MnVP2 (Pmn21), -3% uniaxial strain along [100], other dimensions held by AM05 → density of states N(E) averaged over approximately EF ± 0.2 eV 0.776 states/eV per atom, strain energy 9.617 meV atom⁻¹, tension-positive uniaxial stress -8.799 GPa
Ta4AlSiC2 (Pm), under 20 GPa pressure by DFT (PBEsol) → volume per atom 12.7 Å³/atom